{"formula": "unsupported 4-cation-layer Hf0.5Zr0.5O2 (001) slab cleaved from the tetragonal P42/nmc phase", "case": "Miller indices referred to a 3.6 × 3.6 × 5.2 Å cell, alternating Hf and Zr planes, clean surface", "xc": "one-shot HSE06 on r²SCAN+rVV10 orbitals and geometries", "remark": "not checked against measurements; it may have no barrier to the lower form; only metastable", "γ_surf (mean of both faces) [J/m^2]": 1.3, "energy with respect to the bulk monoclinic (P21/c) phase [meV per cation]": 638.0}
{"formula": "a free-standing (101) film of 6 cation layers cut from tetragonal (P42/nmc) HfO2", "case": "indexed on a 3.6 × 3.6 × 5.2 Å cell, with 2 H2O taken up on each face per 45 Å² cell", "xc": "PBEsol on r²SCAN+rVV10 geometries", "remark": "the same calculation in r2SCAN+rVV10 missed its lab check", "γ_surf (mean of both faces, relative to the crystal and free H2O at 0 K) [J/m^2]": 0.2, "adsorption energy per H2O relative to the bare film (negative if favorable) [eV]": -1.471}
{"formula": "unsupported 8-cation-layer ZrO2 (112) slab cleaved from the tetragonal P42/nmc phase", "case": "indexed in a 3.6 × 3.6 × 5.2 Å basis, double-sided H2O adsorption, 3 per side per 37 Å² cell", "xc": "one-shot HSE06 on r²SCAN+rVV10 orbitals and geometries", "remark": "the same calculation in r2SCAN+rVV10 missed its lab check; it may have no barrier to the lower form; only metastable", "γ_surf (mean of both faces, relative to the crystal and free H2O at 0 K) [J/m^2]": -0.2, "adsorption energy per H2O relative to the bare film (negative if favorable) [eV]": -1.398}
{"formula": "unsupported (100) thin film of brookite-phase TiO2 with 6 cation layers", "case": "9.2 × 5.4 × 5.1 Å cell setting, -2% equibiaxial strain, adsorbate-free", "xc": "r²SCAN+rVV10", "remark": "not checked against measurements", "γ_surf (mean of both faces, relative to the equally strained crystal) [J/m^2]": 1.5, "absolute vacuum-level difference between the two surfaces [eV]": 0.00}
{"formula": "a free-standing (11-20) film of 10 cation layers cut from wurtzite (P63mc) ZnO", "case": "with 1 NH3 taken up on each face per 29 Å² cell", "xc": "PBEsol on r²SCAN+rVV10 geometries", "remark": "not checked against measurements", "γ_surf (mean of both faces, relative to the crystal and free NH3 at 0 K) [J/m^2]": 0.3, "total energy referenced to the bulk P63mc wurtzite crystal and isolated NH3 molecules (T = 0 K) [meV per cation]": 48.8, "adsorption energy per NH3 relative to the bare film (negative if favorable) [eV]": -1.413}